Computed values

r²SCAN, against HSE06's band edges predicts that Cl at an interstitial site (Cl_i) in scheelite WSrO4 has a position of the defect's donor level below E_CBM of 3.79 eV, an ionization energy of the deepest defect level, measured from the nearer band edge of 2.26 eV and an energy of the defect's acceptor level (E_VBM = 0) of 2.26 eV.
r²SCAN+D4 predicts that Y2Cu2O3HSeS [R-3m] has an average volume per atom of 14.4 Å³/atom.
DFT (r2SCAN) predicts that AlZn2Ti [P4/mmm, no. 123] has a K0 of 116 GPa.
DFT (r2SCAN) predicts that BaZnPO4F [Cc, no. 9] has a ΔHf of -2.79 eV atom⁻¹.